Simulation summary

Formula, Space group, Functional, Result
GaSbO4, P21/c, DFT-r2SCAN, computed direct gap Eg^dir 1.98 eV
Ge2WO5, P21/c, DFT-HSE06, computed direct gap Eg^dir 3.24 eV
ordered MgSe0.2S0.8, I4/mmm, DFT-HSE06, computed direct gap Eg^dir 3.66 eV; computed electronic band gap Eg with SOC included 3.43 eV
o'-P2O5, Pnma, r²SCAN+rVV10, computed direct gap Eg^dir 6.19 eV